Simulation summary

- La3Cu2In3 intermetallic (C2/m): r2SCAN colour CIELAB (L*) 81, colour CIELAB (a*) -2, colour CIELAB (b*) 8, colour CIELAB (C*) 8
- Pd6Ga2P (P-62m): r2SCAN absorption of a small sphere in water (400 to 700 nm) 17 μm²/μm³, absorption of a small sphere in water (700 to 1350 nm) 7.1 μm²/μm³
- Sr2Au2Bi intermetallic (Immm): r2SCAN+rVV10 mean Bader basin volume (Sr) 19.7 Å³, mean Bader basin volume (Au) 31.4 Å³, mean Bader basin volume (Bi) 38.1 Å³
- La1 N3 O3 Sr1 Ta2 (P1): r2SCAN shifted to the HSE06 gap refractive index at 589 nm (at 39° from b) 2.50, refractive index at 589 nm (at 34° from c) 2.92, refractive index at 589 nm (at 49° from a) 2.98
- Ca3Ga4Ge2 (C2/m): r2SCAN mean interband ε2 from 800 to 2500 nm 11
- SrFeCmHfO6 (F-43m): r2SCAN+U net moment 0.00 μB per formula unit
- Ti4SiC2Sb (P-6m2): r2SCAN volume 13.9 Å³/atom
- ZrIrAl intermetallic (Amm2): r2SCAN plasma frequency 2.81 eV, rms Fermi velocity 2.90 ×10⁵ m/s, resistivity times mean free path 19.7 ×10⁻¹⁶ Ω m², lowest plasma frequency 2.55 eV, highest plasma frequency 3.13 eV, resistivity times mean free path along best axis 16.7 ×10⁻¹⁶ Ω m²